{"compound": "OH-terminated amorphous Ta2O5 (4.7 OH nm⁻²)", "system": "etch step *Ta + *OH + HF(g) + NH3(g) → *Ta-F + H2O(g) + NH3(g) (HF turning OH into H2O, with NH3 as the proton's relay), at a site with one Ta that starts bonded to O at 1.88, O at 1.89, O at 1.90, O at 1.91 and O at 2.05 Å, 1.27 nm² cell", "method": "RPBE//r²SCAN+rVV10", "remark": "not checked against measurements; a better way to the gas may need less; one patch of a glass that a learned potential made; the surface is metastable, as it has a lower form", "energy cost of releasing both volatile products from the surface into the gas phase [eV]": 0.71}
{"compound": "hydroxylated α-Al2O3(0001), with 15.3 bridging OH per nm²", "system": "reaction O-H* + SnMe(NMe2)3 → O-SnMe(NMe2)2* + HNMe2 (first ligand exchange), 1.37 nm² cell", "method": "transition-state theory on r²SCAN+rVV10", "remark": "this method missed its lab check on barriers", "decadic logarithm of the unimolecular rate constant (s⁻¹) for reaction of the adsorbed complex at 100 °C": 4.8, "decadic logarithm of the unimolecular rate constant (s⁻¹) for reaction of the adsorbed complex at 200 °C": 6.5, "decadic logarithm of the unimolecular rate constant (s⁻¹) for reaction of the adsorbed complex at 300 °C": 7.6, "decadic logarithm of the unimolecular rate constant (s⁻¹) for reaction of the adsorbed complex at 400 °C": 8.4}
{"compound": "GaN(0001), with OH on three in four of the top Ga atoms and H2O on the rest", "system": "N atom (in C5H16NSi, which has no bond to the surface; bonded to H, 2 C and Si; donating an H bond to O) of reacted SiMe3(NMe2) (turned into C5H16NSi (with H from the slab, with no bond to the surface)), coverage 0.95 per nm²", "method": "HSE06 ΔSCF on r²SCAN+rVV10 geometries", "remark": "not checked against measurements; the slab has an unscreened polarization field; the surface is metastable, as it has a lower form; other products may be lower", "N 1s core-level shift (CLS) from the N site with 2 C and one Si as nearest neighbors in an isolated DMATMS molecule [eV]": 2.60}
{"compound": "oxygen interstitial close to the amorphous HfO2/amorphous Al2O3 interface", "system": "3.2 Å into the amorphous HfO2 layer from interface #2, charge-+2 geometry bonded to 1 Al + 1 Hf + 1 O, charge--2 geometry bonded to 1 Al + 2 Hf", "method": "HSE06 hybrid DFT", "remark": "one site in one model; this method missed its lab check", "17O isotropic hyperfine interaction at the main spin-bearing atom, charge state -1 [MHz]": -47.2}
{"compound": "gas-phase dissociative electron attachment e⁻ + Se(NH2)(OtBu) → Se(NH2)⁻ + OtBu", "method": "ωB97M-V//ωB97X-D3(BJ)", "remark": "not checked against measurements", "thermochemical threshold at 0 K [eV]": 0.94}
{"compound": "nitrogen diffusion along the Σ=5 (001) twist boundary of face-centred cubic Rh", "method": "RPBE", "remark": "the same calculation in r2SCAN missed its lab check", "energy of the segregated solute minus that at its most stable site in bulk Rh [eV]": -0.93}
{"compound": "dissociation of adsorbed SiCl4 into adsorbed SiCl3 and Cl on the N-covered, Si-terminated Mo3Si(110) surface (11.8 N nm⁻²)", "system": "1.35 nm² surface supercell", "method": "harmonic transition-state theory on r²SCAN+rVV10//rev-vdW-DF2", "remark": "the same calculation in rev-vdW-DF2 missed its lab check on clean surfaces' barriers; the surface itself rearranges; the layer rearranges into a higher form than its reference, and a lower one may exist; the layer rearranges into a lower form than its reference; the layer has a lower arrangement that the search missed; counts from the reactant's rearranged layer; may include a further rebuilding of the surface", "300 °C reverse rate constant per site at unit coverages, log10(k/s⁻¹)": -8.6}
{"compound": "excess Ga atom in non-crystalline Ga2O3", "system": "averaged over cells with only the lowest-energy site of each counted", "method": "HSE06 on r²SCAN geometries", "remark": "not checked against measurements; a learned potential made the glass; charge or spin leaves the guest in some cells; an electronic state is unsure; a charge between them is left out, as it didn't stay on the guest", "(3+/+) thermodynamic transition level above the valence band edge [eV]": 3.07}
{"compound": "diamond cubic Si", "space_group": "No. 227", "system": "Te(Si)-Ga(Si) associate, charge 0, spin 1/2, about C3v symmetry, nucleus: Si with 4 Si at 2.36 Å, 4.48 Å from the atom with the most spin, mean of 3 alike, the lower in isotropic coupling's size of 2 such", "method": "PBEsol on HSE06 geometries", "remark": "the cell is far too small for this state; sensitive to the k-mesh; the isotropic part lacks core polarization", "isotropic HFCC of ²⁹Si [MHz]": -15.5, "anisotropic ²⁹Si hyperfine constant b (A∥ = a + 2b) [MHz]": -0.09}
{"compound": "initially unpassivated molybdenum (211) surface with sulfur adsorbed to an areal density of 2.1 atoms/nm²", "system": "surface unit cell of 0.97 nm²", "method": "r²SCAN+rVV10", "remark": "r2SCAN+rVV10's magnetism here may be an artefact", "number of cleaved back bonds in the supercell": 0}
{"compound": "ZrN", "space_group": "Fm-3m", "system": "in biaxial tension in (111), equal strains in the plane, free along its normal", "method": "r2SCAN meta-GGA", "εzz at εxx = εyy = 0.8% [%]": -0.7, "εzz at εxx = εyy = 2% [%]": -1.6, "εzz at εxx = εyy = 4% [%]": -3.0, "εzz at εxx = εyy = 6% [%]": -4.3, "εzz at εxx = εyy = 8% [%]": -5.6, "εzz at εxx = εyy = 10% [%]": -6.8}
{"compound": "a-InGaZnO4 (6.9 OH/nm²)", "system": "band of the umbrella of CH3 bonded to N (mixed with the antisymmetric deformation of CH3 bonded to Si; 2 modes per cell) at the reacting site before the step O-H* + O-SiMe2(NMe2)* → (O)2SiMe2* + HNMe2 (earlier: SiMe2(NMe2)2 binds at O-H and loses NMe2 as HNMe2), 1.2 nm² supercell", "method": "DFT (PBEsol)", "remark": "not checked against measurements; one small patch, and a learned potential made the glass; rough, from few k-points", "sum of the two in-plane components of the infrared intensity per cell [km/mol]": 5.3}
{"compound": "amorphous 3:2:1 indium-gallium-zinc oxide", "system": "In atom (with a share of the trapped electrons; neighbours O at 2.15, 2.25, 2.37 and 2.55 Å; nearest metal In at 3.16 Å; 2.63 Å from the defect) at interstitial H (charge -1; as a hydroxyl; nearest metals In at 2.6 Å, Ga at 2.6 Å, In at 2.6 Å, In at 2.6 Å and Ga at 2.9 Å)", "method": "LAK on r²SCAN geometries", "remark": "such values missed their lab check, which had only other elements; a learned potential made the glass; it may ionize in a larger cell; metals trap two of the electrons, and in HSE06 such forms are almost never as stable as charge +1", "C_Q(¹¹⁵In) [MHz]": 328, "quadrupolar asymmetry parameter ηQ": 0.26}
{"compound": "CHCHCCHC* dissociation into CHCCHC* + CH* on the silicon-terminated (210) surface of HfSi (b < c < a setting)", "method": "RPBE//rev-vdW-DF2", "remark": "not checked against measurements", "energy of reaction with all species adsorbed separately [eV]": 0.67}
{"compound": "zinc-blende GaAs", "system": "V(Ga)-As(Ga) associate, total magnetic moment 2 μB for q = +1 and 1 μB for q = 0", "method": "HSE06 hybrid DFT", "remark": "the same atoms are lower as another defect; the spin is unsure; from an extrapolated curve; such values missed their lab check", "E_rel (q = +1, from the q = 0 geometry) [eV]": 0.13, "S (q = +1, from the q = 0 geometry)": 11}
{"compound": "In-Ga-O in the amorphous phase (In:Ga at. ratio 1:2)", "system": "O atom (bonded to 1 In and 2 Ga; 3.51 Å from the defect) (the lower in coupling of 2 such) at an O vacancy (charge +2; the missing O was bonded to 2 In and 1 Ga; nearest metals In at 1.6 Å, Ga at 2.6 Å, In at 2.6 Å, Ga at 3.1 Å and Ga at 3.6 Å)", "method": "r2SCAN meta-GGA", "remark": "such values missed their lab check; a learned potential made the glass; includes a lasting rearrangement of the glass", "¹⁷O NMR quadrupolar coupling parameter C_Q [MHz]": 4.44, "quadrupolar asymmetry parameter ηQ": 0.24}